First-principles data

r²SCAN predicts that Sb-doped ZnO (P63mc, 6.25% of Zn sites substituted, 2.6×10²¹ cm⁻³) (periodic array of neutral dopants, at the undoped r2SCAN lattice, site symmetry 1) (remark: not checked against measurements; another form is close in energy, and other methods may prefer it) has a (c − c₀)/c₀ expected on cell optimisation of 0.652 %, a fractional change in lattice spacing normal to c if the supercell were relaxed of 0.956 %, a fractional lattice constant change divided by dopant number density of 3.23 Å³ and a theoretical strain-only band gap change ΔEg on doping of -0.034 eV.
r²SCAN + T-matrix and Boltzmann transport predicts that Er on Si's site in zinc-blende GeSi (F-43m) (ordered model, charge -1, Er relaxed off the site, no free-carrier scattering, 1e20 defects/cm³) (remark: this method missed its lab check on dopants that give free carriers; the real, disordered material conducts heat much less well; rough, as an atom is too loosely held to be harmonic) has a κL (300 K, defect mass perturbation only) of 45.3 W/(m·K) and a lattice thermal conductivity at 300 K with defect scattering from force-constant changes only of 26.1 W/(m·K).
r²SCAN+rVV10 predicts that a C atom (in C9H24HfN3; bonded to 2 H, N and C; one of 3 alike) of the adsorbed product of the step O-H* + Hf(NEtMe)4 → O-Hf(NEtMe)3* + HNEtMe on hydroxylated monoclinic HfO2(001) surface (7.6 bridging OH/nm²) (coverage 0.95 per nm²) (remark: the product may have lower forms) has a shortest C–H bond length of 1.09 Å, a length of the longest carbon–hydrogen bond of 1.10 Å, an internuclear distance of the carbon-nitrogen bond of 1.46 Å, a bond length d(C-C) of 1.53 Å and a height along the surface normal, measured from the adsorbate-free slab's topmost heavy atom of 3.7 Å.
RPBE on rescaled rev-vdW-DF2 geometries predicts that substitutional I at a site 3.1 Å below the W(100) surface (remark: the same calculation in rev-vdW-DF2 missed its lab check on pure metals) has an E_sub (I from HI(g) − ½H2(g), W to W(s)) of 5.32 eV and an energy of the impurity at this site relative to the same kind of site 4.6 Å deep (negative means more stable here) of -0.59 eV.
ωB97M-V//PBE0-D3(BJ) gives the gas-phase reaction Ni(dmap)2 + H2O → Ni(OH)(dmap) + Hdmap (dmap: 1-dimethylamino-2-propoxo) (remark: not checked against measurements; the saddle lies below the separated products; a ground state's spin is unsure; spin-contaminated; the products need a change of spin; the barrier from the reactants' complex may be much higher) an enthalpy of activation, ΔH‡, at T = 298 K for a single step, with separated reactants as the zero of enthalpy of 29.5 kJ/mol, a ΔG‡ (298 K, 1 bar), one step, relative to separated reactants of 74 kJ/mol, a ΔG‡ (500 K, 1 bar), one step, relative to separated reactants of 105 kJ/mol and a ΔG‡ (700 K, 1 bar), one step, relative to separated reactants of 135 kJ/mol.
r²SCAN+rVV10 predicts that the reaction Cl(g) → Cl(surface) on Si(100) slab with Cl surface coverage of 8.5 atoms per square nanometre, built from the bare p(2×2) surface with buckled dimers (1.18 nm² cell) (remark: this method missed its lab check on metals; a rebuilt layer, which a real surface needn't reach) has an avg. reaction energy, zero to current coverage of -3.78 eV.
r²SCAN gives a Ga atom (bonded to 5 O at 1.88 to 2.16 Å) in a-InGaZnO4 (cooling rate 3 K/ps) (defect-free, quenched sample 4) (remark: such values missed their lab check; a learned potential made the glass) a nuclear quadrupole coupling constant C_Q of ⁷¹Ga of -11.1 MHz and an asymmetry ηQ of the quadrupole coupling tensor of 0.32.
r²SCAN predicts that an O atom (bonded to 3 In; 3.88 Å from the defect) at interstitial H (charge -1; as a hydroxyl; nearest metals Ga at 2.5 Å, Zn at 2.7 Å, In at 2.7 Å, Zn at 3.1 Å and In at 3.2 Å) in amorphous multicomponent oxide with In, Ga and Zn cations in a mole ratio of 4:1:1 (remark: not checked against measurements; a learned potential made the glass; it may ionize in a larger cell; metals trap two of the electrons, and in HSE06 such forms are almost never as stable as charge +1; without the cell's charged background, about 0.2 eV higher per unit of positive charge; with the core hole its sign may differ) has an O 1s binding energy shift in the initial-state approximation, relative to the O mean in the pristine film of -0.39 eV and an initial-state ΔBE(O 1s) vs. the same atom without the defect of 0.00 eV.
HSE06 on r²SCAN+rVV10 geometries gives a 4-layer stack of H-MoTe2 in AbA BcB AbA BcB stacking (sites lettered from the bottom, anions in capitals) (remark: not checked against measurements) a CBM weight on layer 1 from the bottom of 15 %, a CBM weight on layer 2 from the bottom of 30 %, a CBM weight on layer 3 from the bottom of 41 % and a CBM weight on layer 4 from the bottom of 13 %.
r²SCAN predicts that the 14 O atoms (those within 4 Å of the defect) at interstitial H (charge -1; as H on metal; nearest metals In at 1.9 Å, In at 1.9 Å, Zn at 2.8 Å, Zn at 2.9 Å and In at 3.1 Å) in amorphous indium zinc oxide with an atomic In:Zn ratio of 5:1 (remark: not checked against measurements; a learned potential made the glass; usually not the lowest form at this charge; includes a lasting rearrangement of the glass; without the cell's charged background, about 0.2 eV higher per unit of positive charge) has a mean initial-state ΔEB(O 1s) relative to the same atoms with no defect of -0.04 eV.
r²SCAN gives O at the coincidence interface of Cu(111) with O-terminated α-quartz SiO2(0001) (one solute atom per 0.66 nm², matched at 4:1 surface cells, rotated by 0°, SiO2 strained by 2.8% and 2.8%) (remark: not checked against measurements; an idealized interface, with no sites tried inside the SiO2) an energy change on moving the solute from an interstitial site in bulk Cu to the most stable segregation site of -1.20 eV.
r²SCAN predicts that one impact of a neutral 14.3 eV Xe atom on bare Pt(111) surface (incident at 45° from the normal, on a line that passes 0.97 Å from Pt at the top and 1.34 Å from Pt at the top, slab at 0 K, at the moment of the greatest force on the projectile) (remark: not checked against measurements; one trajectory, not a mean) has a potential energy referenced to the undisturbed surface and a distant projectile of 6.41 eV.
B3LYP-D4/C-PCM predicts that the second intermediate in the aqueous cleavage of the Si-O bond of SiF3-OSiH3 (a cluster model of SiO2) by water (helped by H3PO4) (3 further explicit waters, etchant at 1 mol/L, associative path; at this point: adduct) has a Si–O(leaving group) distance of 1.686 Å.
r²SCAN with semicore states gives a Ga atom (bonded to 6 O at 1.88 to 2.15 Å) in amorphous indium gallium oxide with an atomic In:Ga ratio of 1:5 (defect-free, quenched sample 1) (remark: such values missed their lab check; a learned potential made the glass) a nuclear quadrupole coupling constant C_Q of ⁷¹Ga of 12.4 MHz.
scalar-relativistic r²SCAN gives a free pair of neutral chlorine and rhodium atoms (lowest electronic state found, relative to the separate atoms) (remark: not checked against measurements) an E_int at R = 0.6 Å of 793.3 eV, an E_int at R = 0.7 Å of 480.3 eV, an E_int at R = 0.8 Å of 289.6 eV, an E_int at R = 0.9 Å of 172.2 eV, an E_int at R = 1 Å of 103.9 eV and an E_int at R = 1.1 Å of 63.57 eV.
r²SCAN+rVV10 gives the reaction Si-O + HCl → Si-Cl + H-O of one molecule with one Si-O bond in amorphous silicon oxycarbide with 9% C and no H (modelled as Si42C10O64) (at one 1.67 Å bond picked as typical, with the attacked Si bonded to 3 O and 1 C, and the leaving O to 2 Si at an angle of 131° to the bond, at the transition state) (remark: the glass is a bond-switching model) a partial-Hessian imaginary frequency (remaining host atoms fixed) of 94 1/cm, a distance of the departing oxygen atom from the attacked silicon atom of 1.90 Å, a d(Si–Cl) between the attacked atom and the Cl from the molecule of 2.65 Å, a d(Cl_molecule–H_transferred) of 1.75 Å and an O(leaving)–H(transferred) distance of 1.04 Å.
RPBE//rev-vdW-DF2 predicts that HCO on the Si-terminated IrSi(011) surface (axes b < a < c) (remark: the same calculation in rev-vdW-DF2 missed its lab check) has a reaction energy to form it from the gases CH4, H2O and H2 of 1.57 eV.
PBE0-D3(BJ)//ωB97X-D3(BJ) gives gaseous BH(NMe2)2 (name: bis(dimethylamino)borane) an ionisation energy (vertical) of 7.57 eV.
LAK predicts that B2 RuSc (r2SCAN structure) has an average Fermi velocity of 7.81 ×10⁵ m/s.
r²SCAN+rVV10 with PBEsol's Born charges and ε∞ gives rutile-type TiO2 with 4 substitutional Ta and 1 vacancy, both on the Ti sublattice, per 16 formula units (lowest arrangement found, stress-free, space group F222, the ideal rutile cell's axes a ≤ b, single domain at 0 K and fixed strain) (remark: this method missed its lab check; the rutile cell can't hold a distortion that may lower it; functionals disagree on whether it's polar; undoped rutile TiO2 comes out much too soft) an effective k value along c over ±1 MV/cm of 153, an induced polarization along c at 1 MV/cm of 13.44 μC/cm2 and an energy-storage density W at E = 1 MV/cm (E ∥ c) of 6.38 J/cm³.
PBE0-D3(BJ) predicts that the gas-phase reaction ZnH(nPr) → ZnH2 + propene (remark: not checked against measurements) has an enthalpy of activation, ΔH‡, at T = 298 K for one step of 171.2 kJ/mol and a single-step entropy of activation, ΔS‡, at 298 K and 1 bar of -9 J/(mol K).
HSE06 on r²SCAN+rVV10 geometries gives Na in place of Pb at the 180° domain wall on (100) in tetragonal PbTiO3 (with a and b clamped to SrTiO3, charge -1, defect at (0, 0, 0) of the non-polar parent's cell, one defect per 65 Å² of wall) (remark: not checked against measurements; uncorrected for its images' field, which can attract the wall) a domain-wall binding energy of the defect (positive = bound) of 0.126 eV and an absolute value of the defect energy difference between the two domains of 0.000 eV.
PW6B95-D3(BJ)//ωB97X-D3(BJ) (ωB97X-V for some structures) predicts that the gas-phase reaction Ru(C6H6) + C6H5OH → RuH(OC6H5)(C6H6) (second reactant: a molecular model of a phenolic hydroxyl; surface modeled: an oxidised carbon mask, or a resist) (remark: not checked against measurements; another of the model's groups binds in the highest saddle, which may lie too low) has an enthalpy of activation at 298 K (triplet pathway, from separated reactants) of 13.2 kJ/mol.
ωB97M-V//ωB97X-D3(BJ) predicts that gaseous Si(NH2)(OMe)2 (name: amidodimethoxosilicon) has a cation relaxation energy (E_relaxed − E_neutral geometry) of -1.82 eV and an energy change on structural relaxation of the anion after vertical electron attachment of -0.82 eV.